DFT results

MACE-MPA-0 (machine-learned potential) gives a neutral vacant palladium site in Ba-Pd-Al compound BaPd$_2$Al$_5$ in Immm (32-atom cell, μ$_i$ = μ$_i$(pure element)) a defect formation enthalpy ΔH$_f$ of 2.42 eV.

HSEsol predicts that a neutral vacant carbon site (next to 1 Nb and 5 Ta) in tantalum niobium vanadium carbide Ta$_3$NbV$_2$C$_6$ in P4mm (supercell of 48 atoms) has a density of states N(E) averaged over approximately E$_F$ ± 0.4 eV of 0.339 states/eV per atom.